Computed values

SnHfS3 (tin hafnium sulfide) (Pnma), (010) facet, 5.5 Å slab | HSE06@PBE | electron affinity 3.73 eV
In3P2As (Imm2), (010) surface, 6.3 Å film | HSE06@PBE | electron affinity 4.35 eV